Calculated properties

compound	case	theory	remark	initial-state Ga 1s core-level shift (CLS) from the mean Ga binding energy in the defect-free film [eV]	Ga 1s binding energy shift in the initial-state approximation, relative to the same atom without the defect [eV]
amorphous InGaZnO4 of low density (5.53 g/cm³)	Ga atom (bonded to 4 O; 3.33 Å from the defect) at an O vacancy holding one H (charge -1; as H on metal; the missing O was bonded to 1 In and 2 Zn; nearest metals Zn at 1.2 Å, In at 1.9 Å, Zn at 2.1 Å, Ga at 3.1 Å and Zn at 3.7 Å)	DFT (r2SCAN)	not checked against measurements; a learned potential made the glass; metals trap two of the electrons, and in HSE06 such forms are almost never as stable as charge +1; includes a lasting rearrangement of the glass; without the cell's charged background, about 0.2 eV higher per unit of positive charge; with the core hole its sign may differ	-0.33	-0.19